Calculated properties

formula & method & activation barrier from the adsorbed reactant [eV] \\
\hline
NH$_{2}$NH* dissociation into NH$_{2}$* and NH* on Ir(100) & RPBE//rev-vdW-DF2 & 0.34 \\